Computed values

With r2SCAN+D3(BJ), we obtain for the rhombohedral Sc2SnN (11-20) surface [No. 166] (thickness t = 8.2 Å) a γ_surf of 1.76 J/m2.
With SCAN+rVV10, we obtain for trigonal Sr6IrPt [No. 163] a mean density of states in a window of roughly ±0.4 eV centred on EF of 0.586 states/eV per atom.